{"compound": "an uncharged 180° domain wall in an SnS-type monolayer of Pb2STe (Pb and S above, Pb and Te below)", "system": "started between two rows, two walls per 10 cells", "method": "DFT (LDA)", "remark": "not checked against measurements; the wall may be at a saddle, and functionals differ widely", "σDW (negative if stripe domains are more stable) [meV/Å]": 13.71, "domain wall thickness from the maximum gradient between adjacent rows [Å]": 5.8, "ratio of the peak polar displacement between domain walls to that of the monodomain layer": 1.01}
{"compound": "an uncharged 180° domain wall in an NbOI2-type monolayer of NbOClI (Cl and I on alternate bridges, with the metals paired across Cl)", "system": "started between two pairs of chains, two walls per 2 cells", "method": "DFT-PBEsol", "remark": "not checked against measurements; the wall may be at a saddle, and functionals differ widely", "σDW (negative if stripe domains are more stable) [meV/Å]": -0.04, "ratio of the peak polar displacement between domain walls to that of the monodomain layer": 0.96}
{"compound": "uncharged 180° domain wall in an NbOI2-type monolayer of NbOFCl (F above, Cl below)", "system": "started within a pair of chains, two walls per 2 cells", "method": "DFT-PBEsol", "remark": "not checked against measurements; the wall may be at a saddle, and functionals differ widely", "σDW (negative if stripe domains are more stable) [meV/Å]": -0.68, "ratio of the peak polar displacement between domain walls to that of the monodomain layer": 1.03}
{"compound": "uncharged 180° domain wall in a CuInP2S6-type monolayer of CuYP2S6", "system": "started between two rows of mobile ions, two walls per 4 cells", "method": "r2SCAN+rVV10", "remark": "not checked against measurements; the wall may be at a saddle, and functionals differ widely", "σDW (negative if stripe domains are more stable) [meV/Å]": -13.44, "domain wall thickness from the maximum gradient between adjacent rows [Å]": 5.3, "ratio of the peak polar displacement between domain walls to that of the monodomain layer": 1.04}
{"compound": "an uncharged 180° domain wall in an NbOI2-type monolayer of NbOF2", "system": "started between two pairs of chains, two walls per 4 cells", "method": "DFT-PBEsol", "remark": "not checked against measurements; the wall may be at a saddle, and functionals differ widely", "σDW (negative if stripe domains are more stable) [meV/Å]": -0.96, "domain wall thickness from the maximum gradient between adjacent rows [Å]": 3.0, "ratio of the peak polar displacement between domain walls to that of the monodomain layer": 1.08}
{"compound": "uncharged 180° domain wall in an NbOI2-type monolayer of NbOClBr (Cl above, Br below)", "system": "started within a pair of chains, two walls per 4 cells", "method": "DFT (LDA)", "remark": "not checked against measurements; the wall may be at a saddle, and functionals differ widely", "σDW (negative if stripe domains are more stable) [meV/Å]": 0.10, "domain wall thickness from the maximum gradient between adjacent rows [Å]": 4.1, "ratio of the peak polar displacement between domain walls to that of the monodomain layer": 0.94}